{"formula": "OH-terminated amorphous SiO2 (4.1 OH nm⁻²)", "case": "full inhibitor layer of tris(dimethylamino)(methyl)silane (bound by SiMe(NMe2)3 + H* → SiC5H15N2* + C2H7N), 1.45 nm² supercell, coverage of 1.4 molecules/nm²", "xc": "rev-vdW-DF2//r2SCAN+rVV10", "remark": "r2SCAN+rVV10 missed its lab check on layers' densities and losses; one patch of a glass that a learned potential made; the slab has a lower form", "average reaction energy per molecule [eV]": -1.23, "adsorption reaction energy of the weakest-bound molecule in the layer (negative = exothermic) [eV]": -1.16}